Simulation summary

Within r²SCAN+rVV10, the reaction Si-C + H2S → Si-SH + H-C of one molecule with one Si-C bond in hydrogenated amorphous silicon carbide (a-SiC:H, 42 at.% H, Si40C44H60 cell) (at one 1.9 Å bond picked for a low transition state, with the attacked Si bonded to 4 C, and the leaving C to 4 Si at angles of 84°, 104° and 136° to the bond, in the product) (remark: the glass is a bond-switching model) is found to have a distance from the attacked Si to the leaving C of 3.06 Å, a distance from the attacked Si to the molecule's S of 2.20 Å, a distance from the molecule's S to the transferred H of 2.34 Å and a distance from the leaving C to the transferred H of 1.09 Å.